Simulation summary

When W₂IrPt in I4/mmm is calculated with vdW-DF-cx, the volume is 14.9 Å³/atom.
When CaZr₂TeO₈ in Cmmm is calculated with HSEsol, the calculated smallest direct gap is 4.507 eV, the hole mass (harmonic mean over directions) is 2.059 m_e, the shear modulus (Hill average) is 90.98 GPa, the Young's modulus (Hill average) is 236.1 GPa, the Poisson's ratio (Hill average) is 0.298 and the longitudinal speed of sound in a polycrystal is 7.718 km/s.
We ran WC on pyrite-type SiN₂ and found that its calculated band gap is 5.10 eV.
We ran MS-B86bl on LiNbS₃ in R3c and found that its volume is 20.0 Å³/atom.
We ran DFT-r2SCAN on Hg₃Zn₃S₂Te₄ in P3m1 and found that its density is 6.594 g/cm³, its mean distance to the nearest neighbour is 2.585 Å, its lattice constant a is 4.312 Å, its lattice constant c is 21.46 Å and its mean distance from the Hg site to its 4 nearest neighbours is 2.725 Å.
We ran DFT-PBEsol on ZrRuFePb in F4̄3m (in the ZrRuFeSn lattice) (remark: without LO-TO splitting) and found that its top optical phonon is 224 cm-1.
We ran PET-MAD-S 1.6 (machine-learned potential) on Ba₄P₂O in Cmce (under biaxial strain of -0.5% in the (001) plane) and found that its volume is 31.7 Å³/atom.
We ran LAK on LiCa₂NS in P4/mmm and found that its volume is 17.8 Å³/atom.
We ran DFT-PBEsol on HgGa₄Sb₄Te in R3m and found that its lowest optical phonon at the zone centre (negative if imaginary) is 21.01 cm⁻¹.
We ran DFT-HSE06 on Ag₂Si in R3̄m and found that its calculated band gap is 0.00 eV.
We ran PET-MAD-S 1.6 (machine-learned potential) on TlSe-type InGaTe₂ (under biaxial strain of +1% in the (110) plane) and found that its volume is 31.2 Å³/atom.
When CsCl-type CoFe (under biaxial strain of +1.2% in the (110) plane) is calculated with r2SCAN+rVV10, the net moment is 2.41 μB/atom. Experimentally, unstrained CoFe (ordered CsCl type, Pm-3m) has a saturation moment per atom of 2.5 μB (298 K, atomically ordered, approximate value).